DFT results

[DFT (LDA)] In3Al2P2Bi3 (R3m): D(E) averaged from about 0.2 eV below to about 0.2 eV above EF = 0.141 states/eV per atom
[DFT-r2SCAN] tetragonal Au4MnHf (No. 123), external pressure of 4 GPa: D(E) averaged from about 0.2 eV below to about 0.2 eV above EF = 0.344 states/eV per atom, near-EF spin polarization = 15.10 %, maximum local spin moment = 4.284 Bohr magnetons
[DFT-PBEsol] orthorhombic Pt3Ag2La (No. 65), in the LaRh2Pt3 lattice: D(E) averaged from about 0.2 eV below to about 0.2 eV above EF = 0.456 states/eV per atom, direction-averaged ωp = 4.851 eV, (ρλ)_avg over directions = 13.43 10⁻¹⁶ Ω m²
[DFT-HSE06] SrRh3Zn2 (P6/mmm): D(E) averaged from about 0.2 eV below to about 0.2 eV above EF = 0.458 states/eV per atom
[DFT (LDA)] hexagonal NbVC2 (No. 187), in the TaNbC2 lattice: D(E) averaged from about 0.2 eV below to about 0.2 eV above EF = 0.651 states/eV per atom, avg. Fermi velocity vF = 4.011 10⁵ m/s
[rev-vdW-DF2] rhombohedral GaRuSr2 (No. 160): D(E) averaged from about 0.2 eV below to about 0.2 eV above EF = 0.837 states/eV per atom, avg. Fermi velocity vF = 3.548 10⁵ m/s
[DFT (LDA)] cubic AlTa (No. 198): D(E) averaged from about 0.2 eV below to about 0.2 eV above EF = 0.832 states/eV per atom
[DFT-HSE06] orthorhombic Al2VTi2 (No. 38): D(E) averaged from about 0.2 eV below to about 0.2 eV above EF = 0.562 states/eV per atom